Computed values

RPBE on rescaled PBEsol geometries predicts that the solute element Mn at the (111)-oriented free surface of iridium (Fm-3m) (Mn substituting for a mid-terrace surface Ir atom on unreconstructed vicinal (332), close-packed B-type steps (triangular microfacet), terrace width 12.5 Å, one Mn per 8.1 Å of step) has a magnetic moment on the Mn atom of 3.6 μ_B.